{"compound": "rutile vanadium(IV) oxide (100)", "space_group": "P42/mnm", "system": "slab thickness = 9.1 Å", "method": "RPBE", "net moment [μB per atom]": 0.3}
{"compound": "Y-Cu-Er compound YCu2Er", "space_group": "Fm-3m", "method": "PBEsol", "net moment [μB per atom]": 0.6}
{"compound": "FePdSi4", "space_group": "R-3m", "system": "(11-20) surface, 3.8 Å film", "method": "r2SCAN+rVV10", "net moment [μB per atom]": 0.2}
{"compound": "MnCo", "space_group": "Pm-3m", "method": "LDA", "net moment [μB per atom]": 2.0}
{"compound": "hcp Co", "space_group": "P63/mmc", "method": "WC", "net moment [μB per atom]": 1.5, "experiment": "saturation moment per atom 1.7 μB (0 K)"}
{"compound": "GdScO3 (gadolinium scandium oxide)", "space_group": "P-3m1", "method": "PBE", "net moment [μB per atom]": 1.4}
{"compound": "Mg4Ir10CoNiB4", "space_group": "P4/m", "method": "r2SCAN+rVV10", "net moment [μB per atom]": 0.2}
{"compound": "Fe3Co2Ni", "space_group": "Cmmm", "system": "(100) surface, 3.8 Å film", "method": "PBE", "net moment [μB per atom]": 2.2}
{"compound": "Rb-Fe-Bi compound RbFe2Bi2", "space_group": "I4/mmm", "system": "(101) slab, slab thickness = 3.5 Å", "method": "PBE", "net moment [μB per atom]": 1.0}
{"compound": "MgMnS2 (magnesium manganese sulfide)", "space_group": "Cm", "system": "(010) slab, slab thickness = 7.3 Å", "method": "HSE06", "remark": "not the ground state", "net moment [μB per atom]": 1.2}
{"compound": "Co-Pd-Ni compound CoPd2Ni", "space_group": "Pmmm", "system": "(110) slab, slab thickness = 8.5 Å", "method": "r²SCAN", "net moment [μB per atom]": 0.9}
{"compound": "ferrite (elemental iron)", "system": "(001) slab, slab thickness = 5.7 Å", "method": "RPBE", "net moment [μB per atom]": 2.8}